1. W2C [P-31m], Mg on W's site, rich limits set by the pure elements or spontaneous vacancies, ignoring other compounds: RPBE on r2SCAN geometries (remark: not checked against measurements) defect formation energy of dissolved Mg, W-rich chemical potentials, bulk Mg reference 0.17 eV, defect formation energy of dissolved Mg, C-rich chemical potentials, bulk Mg reference 0.12 eV
2. zirconium nitride (ZrN) [Fm3̄m, No. 225], Cd_{Zr} center: PBEsol on r2SCAN geometries (remark: not checked against measurements) solution energy of Cd relative to bulk Cd and bulk Zr 5.01 eV
3. Ta₄N₅ [I4/m, No. 87], Na_{Ta} center: DFT (r2SCAN) (remark: not checked against measurements) solution energy of Na relative to bulk Na and bulk Ta 1.46 eV
4. vanadium nitride (VN) [P6̄m2, No. 187], Fe_{V} center, chemical potentials bounded by the elemental phases or spontaneous vacancy formation, competing compounds not considered: RPBE on r2SCAN geometries (remark: not checked against measurements) defect formation energy of dissolved Fe, V-rich chemical potentials, bulk Fe reference 2.66 eV, defect formation energy of dissolved Fe, N-rich chemical potentials, bulk Fe reference 0.71 eV
5. Ti3SiC2 [P63/mmc], O trapped at a vacancy of Si, O next to 3 Ti, including the vacancy's formation, O taken from H2O with release of H2, removed Si referred to the pure element: PBEsol on rescaled r2SCAN geometries (remark: not checked against measurements) solution energy E_sol excluding zero-point energy 1.21 eV, dissolution energy with r2SCAN zero-point correction 1.00 eV
6. hafnium diboride (HfB₂) [P6/mmm, No. 191], Nᵢ center, lowest-energy site, N coordinated by 2 B, relative to gas-phase N₂: PBEsol on rescaled r2SCAN geometries (remark: not checked against measurements) solution energy E_sol excluding zero-point energy 3.51 eV, dissolution energy with r2SCAN zero-point correction 3.55 eV
7. Y dissolved interstitially in a-Si:H with 10% H, total charge +1, E_F halfway between the band edges, sample mean over cells with the metal at each cell's lowest-energy site: DD-PBE0 on r2SCAN geometries (remark: not checked against measurements; a learned potential made the glass; the glass settled further in some cells) E_sol (ref. free Y atom) -5.22 eV
8. zirconium diboride (ZrB₂) [P6/mmm, No. 191], In_{B} center, chemical potentials bounded by the elemental phases or spontaneous vacancy formation, competing compounds not considered: RPBE on r2SCAN geometries (remark: not checked against measurements; may not be converged with the cell's size) defect formation energy of dissolved In, Zr-rich chemical potentials, bulk In reference 5.29 eV, defect formation energy of dissolved In, B-rich chemical potentials, bulk In reference 6.78 eV
9. tantalum carbide (TaC) [Fm3̄m, No. 225], Cd_{Ta} center: PBEsol on r2SCAN geometries (remark: not checked against measurements) solution energy of Cd relative to bulk Cd and bulk Ta 5.46 eV
10. an extra Al atom in amorphous TaN, relaxed from the largest voids, mean over sites: PBEsol on r2SCAN geometries (remark: not checked against measurements; a learned potential made the glass; an estimate, as the glass settled further at some sites) solution energy relative to bulk Al 0.31 eV
11. Ta2C [P-3m1], Ir on Ta's site, rich limits set by the pure elements or spontaneous vacancies, ignoring other compounds: optB86b-vdW on r2SCAN geometries (remark: not checked against measurements) defect formation energy of dissolved Ir, Ta-rich chemical potentials, bulk Ir reference 1.77 eV, defect formation energy of dissolved Ir, C-rich chemical potentials, bulk Ir reference 0.78 eV
12. niobium carbide (NbC) [Fm3̄m, No. 225], Zn_{C} center: optB86b-vdW on r2SCAN geometries (remark: not checked against measurements) dissolution energy of Zn with bulk Zn and diamond as reference states 3.19 eV
13. Mo3Si [Pm-3n], Os on Mo's site, rich limits set by the pure elements or spontaneous vacancies, ignoring other compounds: DFT (r2SCAN) (remark: not checked against measurements) defect formation energy of dissolved Os, Mo-rich chemical potentials, bulk Os reference 0.88 eV, defect formation energy of dissolved Os, Si-rich chemical potentials, bulk Os reference 0.44 eV
14. pentatitanium trisilicide (Ti₅Si₃) [P6₃/mcm, No. 193], Sᵢ center, lowest-energy site, S coordinated by 6 Ti, relative to gas-phase S₂: PBEsol on rescaled r2SCAN geometries (remark: not checked against measurements) solution energy E_sol excluding zero-point energy -4.12 eV, dissolution energy with r2SCAN zero-point correction -4.07 eV
15. platinum dialuminide (PtAl₂) [Fm3̄m, No. 225], Brᵢ center, lowest-energy site, Br kicks out Pt and occupies its site, Br coordinated by 8 Al and 1 Pt, host Pt displaced off-lattice, Br referenced to HBr with H₂ as by-product: RPBE on rescaled r2SCAN geometries (remark: not checked against measurements; the lowest interstitial has a host atom off its site, which may take a high barrier to reach; in the undisturbed crystal it would dissolve less, bind to vacancies much more strongly and perhaps move faster) solution energy E_sol excluding zero-point energy 1.94 eV, dissolution energy with r2SCAN zero-point correction 1.94 eV
16. dinickel silicide (Ni₂Si) [Pnma, No. 62], Pt_{Ni} center, lowest of the nonequivalent sites, elemental-reference or zero-vacancy-energy bounds for the rich limits, equilibrium with other compounds disregarded: RPBE on r2SCAN geometries (remark: not checked against measurements) defect formation energy of dissolved Pt, Ni-rich chemical potentials, bulk Pt reference 0.05 eV, defect formation energy of dissolved Pt, Si-rich chemical potentials, bulk Pt reference -0.72 eV